DFT results

We ran PBEsol+D3 on tetragonal As$_{4}$CdMgSi$_{2}$ (space group I$\bar{4}$) and found that its mean electron effective mass is 0.15 m_e.
We ran SCAN0 on tetragonal AgCrNaO$_{4}$ (space group I$\bar{4}$) and found that its calculated smallest direct gap is 4.075 eV.
When trigonal As$_{2}$Ga$_{2}$InP (space group P3m1) (-1.5% isotropic strain within the (0001) plane) is calculated with HSE, the calculated band gap is 1.06 eV.
We ran MACE-MPA-0 (machine-learned potential) on orthorhombic CaEuFe$_{4}$Si$_{4}$ (space group Cmmm) (-2% isotropic strain within the (010) plane) and found that its energy relative to the unstrained cell is 6.597 meV/atom and its mean in-plane stress, positive in tension is -3.320 GPa.
We ran revTPSS on cubic Ag$_{3}$P (space group Pm$\bar{3}$m) and found that its volume is 26.8 Å³/atom.
We ran r²SCAN on Cu7Cd (space group Fm-3m) and found that its lattice constant a is 7.383 Å, its density is 9.195 g/cm³, its mean distance to the nearest neighbour is 2.610 Å, its shortest distance from Cu to its first shell of neighbours is 2.610 Å and its longest distance from Cu to its first shell of neighbours is 2.610 Å.
When tetragonal MgSe$_{4}$Zn$_{3}$ (space group P$\bar{4}$m2) is calculated with BLYP, the hole mass (harmonic mean over directions) is 0.385 m_e, the shear modulus (Hill average) is 24.27 GPa, the Young's modulus (Hill average) is 63.64 GPa, the elastic constant C11 is 92.57 GPa and the elastic constant C12 is 27.12 GPa.
We ran GGA-PBEsol on monoclinic AlGaNa$_{2}$S$_{4}$ (space group C2) and found that its shear modulus (Hill average) is 18.91 GPa, its Young's modulus (Hill average) is 46.77 GPa, its Poisson's ratio (Hill average) is 0.237, its longitudinal speed of sound in a polycrystal is 4.532 km/s and its transverse speed of sound in a polycrystal is 2.661 km/s.